According to binary-encounter-Bethe (BEB) theory on G0W0 levels//ωB97X-D3(BJ), gaseous CoH2F (name: fluorodihydridocobalt) (remark: not checked against measurements; a ground state's spin is unsure; a species has a lower, rearranged form) has a peak total electron-impact ionisation cross-section of 6.17 Å² and an energy of the electron-impact ionisation cross-section maximum of 109 eV.
According to rev-vdW-DF2, the band of the C-H stretch of CH3 bonded to three Mo (one mode per cell) at the reacting site after the step GaMe3 → GaMe2* + Me* on clean Mo(110) (1.1 nm² cell) (remark: such values missed their lab check in r2SCAN+rVV10; the product may have lower forms) has a harmonic wavenumber of 2822 1/cm.
According to PW6B95-D3(BJ)//ωB97X-D3(BJ), the gas-phase protolysis MoCp2Cl2 + HCl → MoCpCl3 + CpH (remark: the same calculation in ωB97M-V missed its lab check on transition metals' reaction enthalpies) has an enthalpy of reaction at 298 K of 61.6 kJ/mol.
At the DFT-PBEsol level, polar orthorhombic (Pca21) HfO2 with Y on 6.25% of the cation sites and compensating vacancies on 1.56% of the O sites (clamped to the polar phase's (111) plane at -3% biaxial strain, in its own lowest orientation, one quasi-random Hf30Y2O63 cell) (remark: not checked against measurements) shows a relative energy (polar Pca2_1 film = 0) of -2.6 meV per formula unit.